DFT results

Compound & Symmetry & System & Method & Result & measured \\
\hline
VSn2S3Se3 & Cm & sheet, 2 layers & PBE+D3(BJ) & magnetic moment per atom 0.11 Bohr magnetons per atom & - \\
tetragonal AgGaS$_{2}$ & - & - & PBE & theoretical width of the largest electronic gap close to E$_{F}$ 0.931 eV; theoretical HOMO-LUMO gap 0.931 eV & band gap = 2.64 eV (300 K, direct, absorption) \\